First-principles data

Task: estimate the rev-vdW-DF2 result for hfac adsorbed on Ir(111) (hfac: hexafluoroacetylacetonate).
Answer: shortest bond from adsorbate O to surface Ir 2.04 Å, shortest bond from adsorbate C to surface Ir 2.09 Å, longest O-C bond length within the adsorbate 1.43 Å, longest C-C bond length within the adsorbate 1.54 Å and longest C-F bond length within the adsorbate 1.36 Å